According to rev-vdW-DF2, scission of surface-bound CCHCHCHCC into surface-bound CCHCHCHC and a carbon adatom on Rh(211) has a C–C separation in the transition state of the bond undergoing scission of 1.97 angstrom, an absolute value of the transition-state imaginary frequency, frozen slab of 524 cm⁻¹, a net charge on the adsorbate at the saddle point (Bader partitioning) of -0.95 e and a zero-point energy correction to the forward activation energy of -0.06 eV.
According to rev-vdW-DF2, the reaction CH3C(C)C(CH)CH3* → CH3C(C)CCH3* + CH* on Ru(0001) has a C–C separation in the transition state of the bond undergoing scission of 1.94 angstrom, an absolute value of the transition-state imaginary frequency, frozen slab of 355 cm⁻¹, a net charge on the adsorbate at the saddle point (Bader partitioning) of -0.96 e and a zero-point energy correction to the forward activation energy of -0.05 eV.
At the rev-vdW-DF2 level, cyclo[CCCHCHCH]* -> CCHCHCHC* on Al/Rh-terminated RhAl(110) shows a C–C separation in the transition state of the bond undergoing scission of 1.95 angstrom, an absolute value of the transition-state imaginary frequency, frozen slab of 78 cm⁻¹, a net charge on the adsorbate at the saddle point (Bader partitioning) of -1.14 e and a zero-point energy correction to the forward activation energy of -0.05 eV.
At the rev-vdW-DF2 level, CCCC(a) → CCC(a) + C(a), Al₃Sc(111), Al/Sc termination shows a C–C separation in the transition state of the bond undergoing scission of 2.14 angstrom, an absolute value of the transition-state imaginary frequency, frozen slab of 346 cm⁻¹, a net charge on the adsorbate at the saddle point (Bader partitioning) of -4.64 e and a zero-point energy correction to the forward activation energy of -0.06 eV.
According to rev-vdW-DF2, the reaction cyclo[CCHCHCHCH]* → CHCHCHCCH* on Hf/N-terminated HfN(100) has a C–C separation in the transition state of the bond undergoing scission of 2.31 angstrom, an absolute value of the transition-state imaginary frequency, frozen slab of 225 cm⁻¹, a net charge on the adsorbate at the saddle point (Bader partitioning) of -1.78 e and a zero-point energy correction to the forward activation energy of -0.14 eV.
At the rev-vdW-DF2 level, the reaction C2H4* → 2 CH2* on Mo/N-terminated β-Mo2N(001) shows a C–C separation in the transition state of the bond undergoing scission of 2.35 angstrom, an absolute value of the transition-state imaginary frequency, frozen slab of 285 cm⁻¹, a net charge on the adsorbate at the saddle point (Bader partitioning) of -0.94 e and a zero-point energy correction to the forward activation energy of -0.05 eV.
According to rev-vdW-DF2, CHCHCC* dissociation into C₂H₂* and C2* on Mo(110) has a C–C separation in the transition state of the bond undergoing scission of 1.81 angstrom, an absolute value of the transition-state imaginary frequency, frozen slab of 289 cm⁻¹, a net charge on the adsorbate at the saddle point (Bader partitioning) of -2.23 e and a zero-point energy correction to the forward activation energy of -0.04 eV.
According to rev-vdW-DF2, the decomposition of surface-bound CHCN to surface-bound CH and CN on aluminum-terminated RuAl(100) has a C–C separation in the transition state of the bond undergoing scission of 2.12 angstrom, an absolute value of the transition-state imaginary frequency, frozen slab of 268 cm⁻¹, a net charge on the adsorbate at the saddle point (Bader partitioning) of -2.99 e and a zero-point energy correction to the forward activation energy of -0.10 eV.
According to rev-vdW-DF2, the cleavage of chain-like *C6 into *CCCCC and *C on the Si-terminated (110) facet of Mo₃Si (chain-C6: a chain of bare carbon atoms) has a C–C separation in the transition state of the bond undergoing scission of 2.11 angstrom, an absolute value of the transition-state imaginary frequency, frozen slab of 240 cm⁻¹, a net charge on the adsorbate at the saddle point (Bader partitioning) of -5.11 e and a zero-point energy correction to the forward activation energy of -0.06 eV.
According to rev-vdW-DF2, the reaction ring-C6* → chain-C6* on Al/Ir-terminated IrAl(110) (chain-C6: a chain of bare carbon atoms, ring-C6: a ring of bare carbon atoms) has a C–C separation in the transition state of the bond undergoing scission of 2.07 angstrom, an absolute value of the transition-state imaginary frequency, frozen slab of 392 cm⁻¹, a net charge on the adsorbate at the saddle point (Bader partitioning) of -2.52 e and a zero-point energy correction to the forward activation energy of -0.04 eV.
According to rev-vdW-DF2, the reaction cyclo[CCHCHCHCH]* → CHCHCHCCH* on Si-terminated IrSi(011) (axes b < a < c) (remark: the barrier may be too low, as DFT didn't follow the whole path) has a C–C separation in the transition state of the bond undergoing scission of 2.25 angstrom, an absolute value of the transition-state imaginary frequency, frozen slab of 281 cm⁻¹, a net charge on the adsorbate at the saddle point (Bader partitioning) of -1.21 e and a zero-point energy correction to the forward activation energy of -0.08 eV.
According to rev-vdW-DF2, the reaction CH3C* → CH3* + C* on Si-terminated tetragonal WSi2(112) has a C–C separation in the transition state of the bond undergoing scission of 2.09 angstrom, an absolute value of the transition-state imaginary frequency, frozen slab of 456 cm⁻¹, a net charge on the adsorbate at the saddle point (Bader partitioning) of -1.94 e and a zero-point energy correction to the forward activation energy of -0.10 eV.
At the rev-vdW-DF2 level, the reaction CHCHCHCHCHC* → CHCHCH* + CHCHC* on N/Ti-terminated TiN(100) (remark: the saddle has no imaginary mode on a rigid slab) shows a C–C separation in the transition state of the bond undergoing scission of 2.54 angstrom, a net charge on the adsorbate at the saddle point (Bader partitioning) of -0.94 e and a zero-point energy correction to the forward activation energy of -0.07 eV.
At the rev-vdW-DF2 level, the reaction CHC* → CH* + C* on Si-terminated Mo5Si3(110) (remark: the barrier may be far too high, as the path may not begin at the reactant's lowest pose) shows a C–C separation in the transition state of the bond undergoing scission of 2.00 angstrom, an absolute value of the transition-state imaginary frequency, frozen slab of 540 cm⁻¹, a net charge on the adsorbate at the saddle point (Bader partitioning) of -2.24 e and a zero-point energy correction to the forward activation energy of -0.05 eV.
According to rev-vdW-DF2, the surface reaction C₂H₅* → CH₃* + CH₂* on the Si termination of TiSi(210) indexed with b < c < a has a C–C separation in the transition state of the bond undergoing scission of 2.25 angstrom, an absolute value of the transition-state imaginary frequency, frozen slab of 427 cm⁻¹, a net charge on the adsorbate at the saddle point (Bader partitioning) of -1.19 e and a zero-point energy correction to the forward activation energy of -0.15 eV.
At the rev-vdW-DF2 level, the elementary step CCN* → CN* + C* on the Al-terminated (110) surface of γ-phase TiAl shows a C–C separation in the transition state of the bond undergoing scission of 2.16 angstrom, an absolute value of the transition-state imaginary frequency, frozen slab of 375 cm⁻¹, a net charge on the adsorbate at the saddle point (Bader partitioning) of -3.93 e and a zero-point energy correction to the forward activation energy of -0.04 eV.